We ran r2SCAN on Au2ZnGa3 (P-4m2) (remark: doubtful) and found that its total energy with respect to the Pn3̄m-ordered phase is 1.746 meV/atom.
We ran BEEF-vdW on the Ni-In-Sn compound Ni₂InSn₃ (P4₂/mcm) (remark: doubtful: it includes the strain energy of another functional's geometry) and found that its total energy with respect to the Pn3̄m-ordered phase is 5.846 meV/atom.